DFT results

Calculations on LaMgFeH₇ in R3̄m, no. 166 with DFT-HSE06 yield a calculated minimum vertical gap between the valence and conduction bands of 3.01 eV.